DFT results

r2SCAN molecular dynamics run on ordered Si0.5Ge0.5 in F-43m, no. 216, silicon recoil atom, 144-atom simulation box at 0 K, 4 bonded Ge neighbours, impulse along [0.34 0.92 -1] at 49° to the direction towards one of them, Si atom 3.8 Å forward along the recoil axis and 1.0 Å off it finished: maximum kinetic energy of any atom other than the PKA at a recoil energy of 6.91 eV = 2.4 eV, maximum kinetic energy of any atom other than the PKA at a recoil energy of 8.29 eV = 2.5 eV, maximum kinetic energy of any atom other than the PKA at a recoil energy of 9.95 eV = 2.0 eV, maximum kinetic energy of any atom other than the PKA at a recoil energy of 10.9 eV = 0.6 eV, maximum kinetic energy of any atom other than the PKA at a recoil energy of 11.9 eV = 0.6 eV
r2SCAN molecular dynamics run on MgO in Fm-3m, no. 225, oxygen recoil atom, primary knock-on atom with 6 bonds to magnesium, 0 K simulation cell of 184 atoms, launched roughly 3° off [110] and 44° from head-on toward a bonded neighbor, launch line passing 0.2 Å from the oxygen atom 3.0 Å ahead finished: maximum kinetic energy of any atom other than the PKA at a recoil energy of 11.9 eV = 1.6 eV, maximum kinetic energy of any atom other than the PKA at a recoil energy of 17.2 eV = 2.9 eV, maximum kinetic energy of any atom other than the PKA at a recoil energy of 18.8 eV = 3.1 eV, maximum kinetic energy of any atom other than the PKA at a recoil energy of 20.6 eV = 3.2 eV
r2SCAN molecular dynamics run on Al2O3, aluminum recoil atom, corundum lattice, 190-atom box at 0 K, struck atom with 6 bonds to O, knock-on direction tilted roughly 3° from [11-20], 29° from heading straight at a bonded atom, Al atom 4.8 Å ahead lying 0.2 Å off the initial line of flight finished: maximum kinetic energy of any atom other than the PKA at a recoil energy of 39.1 eV = 9.3 eV, maximum kinetic energy of any atom other than the PKA at a recoil energy of 42.8 eV = 9.9 eV